Computed values

Calculations on Na2 O7 Pb1 V2 (No. 155) with r2SCAN yield a mean Bader basin volume (Na) of 9.8 Å³, a mean Bader basin volume (Pb) of 23.0 Å³, a mean Bader basin volume (V) of 7.9 Å³ and a mean Bader basin volume (O) of 19.3 Å³. With r²SCAN+rVV10, we obtain for Rb4Ce3PaS8 (R-3m) a formation energy of -2.0 eV per atom. Calculations on Cu3 F12 Pd1 Rb2 (No. 166) with r²SCAN+U yield a nearest neighbours (Cu–F) of 1.90 Å, a nearest neighbours (Pd–F) of 1.92 Å and a nearest neighbours (Rb–F) of 2.96 Å. Calculations on La2Ru2Zn15 (R-3m) with r2SCAN yield a quadrupole coupling size (Ru) of 48.7 MHz and a highest NQR line (Ru) of 14.6 MHz. With r²SCAN+U+rVV10, we obtain for Fe2 I8 Ru1 (No. 12) a largest spin moment within a sphere of 3.70 μB. Calculations on Y2AsS (R-3m) with r2SCAN yield a band centre from the Fermi level (filled shells, S 3p) of -5.33 eV. Calculations on B2 Bi1 O6 Sc1 (No. 148) with r2SCAN yield a hydrostatic bulk modulus of 144 GPa. With r²SCAN+U, we obtain for Ba2 Cr2 F11 Rb1 (No. 139) a calculated least direct gap of 4.17 eV. With r2SCAN, we obtain for O4 Rh1 Sb1 (No. 109) a density of 7.15 g/cm³. With r2SCAN, we obtain for Li4SnO4 (Cmcm) an energy above hull of 32 meV/atom, a cohesive energy of 4.34 eV/atom, a density of 3.72 g/cm³ and a formation energy with spin-orbit coupling of -2.011 eV/atom. Calculations on F3 H1 Na4 (No. 221) with r2SCAN yield a field gradient Vzz (H) of 0.00 ×10²¹ V/m², a field gradient Vzz (F) of 0.032 ×10²¹ V/m² and a field gradient's asymmetry (F) of 0.00. Calculations on Gd$_{3}$Cu$_{2}$CmO$_{8}$ (No. 99) with HSE06 yield a calculated band gap of 1.9 eV.